Calculated properties

TaAl7 in Fm-3m was studied in r2SCAN, where its calculated density equals 4.80 g/cm^3, its formation energy with respect to competing phases equals 124 meV atom⁻¹, its crystal binding energy relative to isolated atoms equals 4.20 eV per atom and its N(EF) equals 0.52 per eV per atom. Within r2SCAN, FePd7 in Fm-3m is found to have a modulus of elasticity in shear of 62 GPa and an E of 167 GPa. AgAlTe2 in I-42d was studied in derived from a search for surface states (r²SCAN+rVV10) (remark: may differ on a face or cut of like energy), where its semilocal Eg(surface)/Eg(bulk) equals 98 %. Within r²SCAN+D4, ZnC4N2H14Br4 in P21/c is found to have a calculated density of 2.80 g/cm^3 and a formation energy with respect to competing phases of 56 meV atom⁻¹. Within r²SCAN+rVV10, ScCuIn2 in I4/mmm is found to have a bulk modulus B0 of 85 GPa. Rb3Pt2Hg7 in I4/mmm was studied in r²SCAN+rVV10, where its calculated density equals 8.63 g/cm^3, its formation energy with respect to competing phases equals 38 meV atom⁻¹, its crystal binding energy relative to isolated atoms equals 1.90 eV per atom and its N(EF) equals 0.29 per eV per atom. Within r²SCAN+rVV10, Zr2Ir in I4/mcm is found to have a surface energy of the most stable facet and termination of 2.02 J/m² and a work function ϕ of the energetically favoured termination of the easiest-to-form crystal face of 3.33 eV. Within r²SCAN+rVV10, Cu2CdSnTe3S in Cm is found to have a theoretical VBM–CBM gap of 0.17 eV.